When MoNi$_{2}$Pt (100) (I4/mmm, tetragonal) (7.5 Å thick) is calculated with r2SCAN, the theoretical band gap is 0.00 eV.